r²SCAN gives MnFe5B3 [P-1] a density of 7.28 g/cm³, an energy above competing phases of 24 meV/atom, a cohesive energy of 5.26 eV/atom and a states at Fermi level of 0.45 per eV per atom. r2SCAN+U+rVV10 predicts that PrCu3ScTc3O12 [P2/c] (remark: 4f moments left out) has a magnetic moment of 0.00 μB per atom.